Within r2SCAN, ordered Hf0.5Ti0.5NiGe2 (P4mm) is found to have a states at the Fermi level per eV per atom of its element (Hf 5d) of 0.75, a states at the Fermi level per eV per atom of its element (Ti 3d) of 1.29, a states at the Fermi level per eV per atom of its element (Ni 3d) of 0.66, a states at the Fermi level per eV per atom of its element (Ge 4s) of 0.026 and a states at the Fermi level per eV per atom of its element (Ge 4p) of 0.25.

RuMgY (P21/c) was studied in r2SCAN, where its states at the Fermi level per eV per atom of its element (Y 4d) equals 0.57 and its states at the Fermi level per eV per atom of its element (Ru 4d) equals 0.96.

Within r2SCAN, Pt7ZrSi2 (I4/mmm) is found to have a states at the Fermi level per eV per atom of its element (Zr 4d) of 0.21, a states at the Fermi level per eV per atom of its element (Pt 5d) of 0.14 and a states at the Fermi level per eV per atom of its element (Si 3p) of 0.18.

Ga2Y4Ge5 (P2/m) was studied in r2SCAN, where its states at the Fermi level per eV per atom of its element (Y 4d) equals 0.39, its states at the Fermi level per eV per atom of its element (Ga 4s) equals 0.011, its states at the Fermi level per eV per atom of its element (Ga 4p) equals 0.11, its states at the Fermi level per eV per atom of its element (Ge 4s) equals 0.025 and its states at the Fermi level per eV per atom of its element (Ge 4p) equals 0.15.

Within r2SCAN, Al2Cu4MnTi (P4/mmm) is found to have a states at the Fermi level per eV per atom of its element (Ti 3d) of 1.34, a states at the Fermi level per eV per atom of its element (Mn 3d) of 0.34, a states at the Fermi level per eV per atom of its element (Cu 3d) of 0.091 and a states at the Fermi level per eV per atom of its element (Al 3p) of 0.21.

Cu5PtPd2 (I4/mmm) was studied in r2SCAN, where its states at the Fermi level per eV per atom of its element (Pd 4d) equals 0.41, its states at the Fermi level per eV per atom of its element (Pt 5d) equals 0.23 and its states at the Fermi level per eV per atom of its element (Cu 3d) equals 0.14.

Zr4BaSe8 (R-3m) was studied in r2SCAN+rVV10, where its states at the Fermi level per eV per atom of its element (Ba 5d) equals 0.14, its states at the Fermi level per eV per atom of its element (Zr 4d) equals 0.89 and its states at the Fermi level per eV per atom of its element (Se 4p) equals 0.099.

Within r2SCAN, Al2PdRhLa (P4/nmm) is found to have a states at the Fermi level per eV per atom of its element (La 5d) of 0.84, a states at the Fermi level per eV per atom of its element (La 4f) of 0.070, a states at the Fermi level per eV per atom of its element (Pd 4d) of 0.19, a states at the Fermi level per eV per atom of its element (Rh 4d) of 0.20 and a states at the Fermi level per eV per atom of its element (Al 3p) of 0.46.